According to PBEsol, Ag3 Sc2 (space group I4/mmm, #139) (P = 7.5 GPa) has a mean atomic volume of 17.4 Å3/atom.